- (101)-oriented β-SbBr₃ surface: r²SCAN+rVV10 surface energy 0.1 J/m²